## amorphous InZnO_x (In/Zn = 1/5), O atom (bonded to 1 In and 3 Zn; 3.43 Å from the defect) at interstitial H (charge +1; as a hydroxyl; nearest metals Zn at 2.4 Å, Zn at 2.5 Å, Zn at 2.5 Å, Zn at 2.6 Å and Zn at 2.6 Å)
r²SCAN results
remark: not checked against measurements; a learned potential made the glass; includes a lasting rearrangement of the glass; without the cell's charged background, about 0.2 eV higher per unit of positive charge; with the core hole its sign may differ
initial-state ΔBE(O 1s) vs. the O mean in the defect-free film: -0.27 eV
initial-state contribution to the O 1s binding energy shift, referenced to the same atom with no defect present: -0.01 eV

## monoclinic HfO2, pair made of In at the Hf position and Si at the Hf position, charge 0, spin 1/2, about C1 symmetry, nucleus: In with 6 O at 2.09 to 2.32 Å, part of the defect, 2.95 Å from the atom with the most spin
r2SCAN on HSE06 geometries results
remark: a lower, rearranged state exists
e²Qq/h of ¹¹⁵In: 263 MHz
local spin population from Voronoi analysis: 0.002 electrons

## h-BN, N antisite on the B site, charge state +1, total spin S = 1/2, near-D3h symmetry, experimental lattice constants
r2SCAN on HSE06 geometries results
spin population summed over all B atoms: 0.10 electrons
spin population summed over all N atoms: 0.90 electrons

## Mo_2 cluster on the clean m-ZrO2(-111) surface, most favorable adsorption geometry found, cluster unreacted with the surface
PBEsol results
remark: the same calculation in r2SCAN+rVV10 missed its lab check; rests on an intact structure that is metastable against reacting with the surface
energy gain per atom on clustering of isolated adatoms (positive if clustering is favourable): 1.66 eV
ΔE for detaching one adatom to infinite separation on the surface: 3.32 eV

## ordered Ga0.75Al0.25P (space group P-43m), Li at the Al position, ordered alloy, at the chemical-potential limit that minimizes the defect formation energy, μ_Li = -1.19 eV and μ_Al = -1.38 eV referenced to the elements
r2SCAN with HSE06 band edges results
remark: not checked against measurements
defect formation energy of the +3 charge state for EF at the valence band edge: 2.73 eV
defect formation energy of the +2 charge state for EF at the valence band edge: 2.87 eV
defect formation energy of the +1 charge state for EF at the valence band edge: 2.88 eV
defect formation energy of the -2 charge state for EF at the valence band edge: 3.77 eV
formation energy for EF in the middle of the band gap: 1.49 eV

## the reaction HCO* → CH* + O* on Ni-terminated δ-Ni2Si(100) (axes b < a < c) precovered with 15.3 Si per nm², 1.05 nm² cell
RPBE//rev-vdW-DF2 results
barrier height from the adsorbed reactant to the transition state: 0.67 eV
reverse reaction barrier with respect to separately adsorbed products: 2.48 eV
coverage-induced shift of the transition-state energy from its clean-surface value, both relative to the gas phase: -0.87 eV

## amorphous multicomponent oxide with In, Ga and Zn cations in a mole ratio of 1:4:1, O atom (neighbours Ga at 1.85 Å (which has 4 O), In at 2.06 Å (4 O), Zn at 2.06 Å (4 O); 3.37 Å from the defect) at an O vacancy (charge +2; the missing O was bonded to 1 In, 1 Ga and 1 Zn; nearest metals Ga at 2.0 Å, Zn at 2.3 Å, In at 2.8 Å, Ga at 3.1 Å and Zn at 3.1 Å), broadening of 1 eV, energy axis shifted so the ZnO peak matches experiment
r2SCAN with a full core hole results
remark: such values missed their lab check; a learned potential made the glass; includes a lasting rearrangement of the glass
onset energy of the oxygen K-edge NEXAFS spectrum at the 0.25 Mb level: 531.31 eV
O K-edge XAS centroid (528–548 eV): 538.40 eV
X-ray absorption peak energy Ep (O K edge, 1st of 4 peaks): 534.3 eV
energy of the 2nd of 4 maxima in the oxygen K-edge X-ray absorption spectrum: 536.7 eV
photon energy at the 3rd of 4 O K-edge absorption maxima: 538.4 eV
4th peak energy in O K-XANES (of 4 peaks): 542.1 eV

## LaF3(0001), reaction La(NH2)* + 2 F* → La vacancy + LaF2(NH2)(g) at a top La atom (originally bonded to 9 F), surface area of 1.33 nm² per cell
RPBE//r2SCAN+rVV10 results
remark: not checked against measurements
energy cost of releasing the etch product from the surface into the gas phase: 2.96 eV

## Mo (space group Im-3m), solute Pd on the (110) surface, unreconstructed, with the step along [1-11], on the vicinal (5 4 -1) surface with terraces 11.5 Å wide, one Pd per 8.1 Å of step, with Pd in place of a top-layer Mo atom at the step's foot
PBEsol results
remark: converged only to about 0.04 eV
ΔΦ relative to the clean surface: 0.03 eV

## amorphous SiO2 with an orthorhombic Hf0.5Zr0.5O2(100) overlayer, added F atom (bonded to 1 Hf at 2.11 Å and 1 Zr at 2.16 Å with an angle of 125°; 0.7 Å into the orthorhombic Hf0.5Zr0.5O2 from the interface) at an O vacancy with added F (charge -1; 0.7 Å into the orthorhombic Hf0.5Zr0.5O2 from the interface) in a stack
HSE06 results
remark: one small model of the interface; the alloy is an ordered stand-in
q_IAO(F) in the ground state: -0.51 e

## TaSi2 (space group P6222), Cd diffusion via vacancies, replacing silicon, with a silicon-site vacancy as its partner
r²SCAN results
net Bader charge of the Cd atom in the transition state: -0.19 e
m_Cd at the TS: 0 μB
transition-state relaxation volume: 8.6 Å^3
d_min(Cd-Si) at the TS: 2.63 Å
d_min(Cd-Ta) at the TS: 2.71 Å

## a-SiO2 carrying 1.4 free OH nm⁻², reaction Si* + SnCl4(g) → [1 Sn in Si's place]* + SiCl4(g) at a top Si atom (originally bonded to 4 O), surface area of 1.45 nm² per cell
HSE06-D3(BJ)//r2SCAN+rVV10 results
remark: not checked against measurements; another Si also takes a fifth neighbour, which the equation doesn't show; one patch of a glass that a learned potential made; the site is in a strained three-membered ring; the surface is metastable, as it has a lower form
conversion reaction energy: 2.30 eV